Calculated properties

r2SCAN+U gives Na$_{2}$MgCoF$_{7}$ in Imma a distance to the next valence band of its spin of 0.00 eV.